Simulation summary

According to DFT-LDA, a neutral Nb vacancy in TiNbCSn (space group P-3m1) (32-atom cell) has a density of states within about 0.4 eV of the Fermi energy of 0.505 states/eV per atom.
According to rev-vdW-DF2, a Pt_Zr center in B1 zirconium nitride (1-in-27 replacement) has a density of states within about 0.4 eV of the Fermi energy of 0.292 states/eV per atom.
At the vdW-DF-cx level, A15 trimolybdenum silicide shows a density of states within about 0.4 eV of the Fermi energy of 0.488 states/eV per atom.
At the HSE06 hybrid DFT level, a neutral Ca-on-Se antisite (next to 3 Ca and 3 La) in Ca3La5Se8 (space group R-3m) (32-atom cell) shows a density of states within about 0.4 eV of the Fermi energy of 0.369 states/eV per atom.